Calculated properties

Crystal & Symmetry & Functional & Remark & Formation energy referenced to the P3m1 phases of Bi$_2$SSeCl$_2$ and Bi$_2$OSeCl$_2$ [meV atom⁻¹] \\
\hline
Bi₄SOSe₂Cl₄ & Cm & HSE06+D3(BJ) & doubtful: the cell and its end members may not have kept one structure & -5.218 \\